DFT results

| Crystal | Symmetry | Theory | Result |
|---|---|---|---|
| SrLaSe$_{2}$ | R$\bar{3}$m | r2SCAN+rVV10 | Fermi-level DOS projected onto Sr 4d orbitals (per eV per Sr atom) 0.32; Fermi-level DOS projected onto La 5d orbitals (per eV per La atom) 1.06; Fermi-level DOS projected onto La 4f orbitals (per eV per La atom) 0.17; Fermi-level DOS projected onto Se 4p orbitals (per eV per Se atom) 0.063 |
| La$_{4}$Ni$_{2}$In$_{5}$ | P2/m | r²SCAN | Fermi-level DOS projected onto La 5d orbitals (per eV per La atom) 0.90; Fermi-level DOS projected onto La 4f orbitals (per eV per La atom) 0.10; Fermi-level DOS projected onto Ni 3d orbitals (per eV per Ni atom) 0.29; Fermi-level DOS projected onto In 5s orbitals (per eV per In atom) 0.044; Fermi-level DOS projected onto In 5p orbitals (per eV per In atom) 0.49 |
| Ca$_{3}$Mg$_{2}$Al$_{7}$ | R$\bar{3}$m | r²SCAN | Fermi-level DOS projected onto Ca 3d orbitals (per eV per Ca atom) 0.42; Fermi-level DOS projected onto Al 3p orbitals (per eV per Al atom) 0.34 |
| LaHfZrIr$_{2}$ | I$\bar{4}$m2 | r²SCAN | Fermi-level DOS projected onto La 5d orbitals (per eV per La atom) 1.03; Fermi-level DOS projected onto La 4f orbitals (per eV per La atom) 0.073; Fermi-level DOS projected onto Hf 5d orbitals (per eV per Hf atom) 0.78; Fermi-level DOS projected onto Zr 4d orbitals (per eV per Zr atom) 0.84; Fermi-level DOS projected onto Ir 5d orbitals (per eV per Ir atom) 0.23 |
| Ba$_{3}$CuSn$_{3}$ | C2/m | r²SCAN | Fermi-level DOS projected onto Ba 5d orbitals (per eV per Ba atom) 0.41; Fermi-level DOS projected onto Cu 3d orbitals (per eV per Cu atom) 0.13; Fermi-level DOS projected onto Sn 5s orbitals (per eV per Sn atom) 0.009; Fermi-level DOS projected onto Sn 5p orbitals (per eV per Sn atom) 0.54 |
| Pt2NiSn | P4/mmm | r²SCAN | Fermi-level DOS projected onto Pt 5d orbitals (per eV per Pt atom) 0.22; Fermi-level DOS projected onto Ni 3d orbitals (per eV per Ni atom) 0.47; Fermi-level DOS projected onto Sn 5s orbitals (per eV per Sn atom) 0.001; Fermi-level DOS projected onto Sn 5p orbitals (per eV per Sn atom) 0.060 |
| Y8Ga3Te4S | R-3m | r2SCAN+rVV10 | Fermi-level DOS projected onto Y 4d orbitals (per eV per Y atom) 0.55; Fermi-level DOS projected onto Ga 4s orbitals (per eV per Ga atom) 0.002; Fermi-level DOS projected onto Ga 4p orbitals (per eV per Ga atom) 0.60; Fermi-level DOS projected onto Te 5s orbitals (per eV per Te atom) 0.004; Fermi-level DOS projected onto Te 5p orbitals (per eV per Te atom) 0.067; Fermi-level DOS projected onto S 3p orbitals (per eV per S atom) 0.019 |
| Yb$_{3}$SiO | Pnma | r²SCAN | Fermi-level DOS projected onto Yb 5d orbitals (per eV per Yb atom) 0.063; Fermi-level DOS projected onto Yb 4f orbitals (per eV per Yb atom) 0.50; Fermi-level DOS projected onto Si 3p orbitals (per eV per Si atom) 0.042; Fermi-level DOS projected onto O 2p orbitals (per eV per O atom) 0.017 |